Simulation summary

Tl<sub>2</sub>GeCl<sub>4</sub> (space group I4/mmm)
functional: r2SCAN+rVV10
computed direct gap E<sub>g</sub>^dir: 1.47 eV
bandgap calculated with spin–orbit coupling (SOC): 1.41 eV

MgXe<sub>2</sub>F<sub>16</sub>As<sub>2</sub> (space group Pbam)
functional: r2SCAN+rVV10
computed direct gap E<sub>g</sub>^dir: 3.90 eV
bandgap calculated with spin–orbit coupling (SOC): 3.72 eV

Cs3Cd2SnCl9 (space group P-3m1)
functional: HSE06
computed direct gap E<sub>g</sub>^dir: 3.38 eV
bandgap calculated with spin–orbit coupling (SOC): 2.27 eV
computed direct gap E<sub>g</sub>,dir with spin-orbit coupling included: 3.36 eV

Pb<sub>13</sub>O<sub>10</sub>Br<sub>6</sub> (space group C2/c)
functional: HSE06
computed direct gap E<sub>g</sub>^dir: 2.96 eV
bandgap calculated with spin–orbit coupling (SOC): 2.84 eV
computed direct gap E<sub>g</sub>,dir with spin-orbit coupling included: 2.86 eV

Nb<sub>2</sub>Zr<sub>6</sub>O<sub>17</sub> (space group C2)
functional: r²SCAN
computed direct gap E<sub>g</sub>^dir: 3.46 eV

BaO<sub>3</sub> (space group Aea2)
functional: GW (G₀W₀@r2SCAN)
computed direct gap E<sub>g</sub>^dir: 5.63 eV
quasiparticle weight at the valence band maximum: 0.77
spectral weight of the quasiparticle peak at the CBM: 0.82
bandgap calculated with spin–orbit coupling (SOC): 5.63 eV
computed direct gap E<sub>g</sub>,dir with spin-orbit coupling included: 5.63 eV

C<sub>12</sub>H<sub>12</sub>Dy<sub>2</sub>N<sub>2</sub>O<sub>16</sub> (space group P-1)
functional: HSE06
remark: 4f levels left out
computed direct gap E<sub>g</sub>^dir: 4.87 eV

VAl<sub>2</sub>Br<sub>8</sub> (space group C2/m)
functional: HSE06
computed direct gap E<sub>g</sub>^dir: 4.15 eV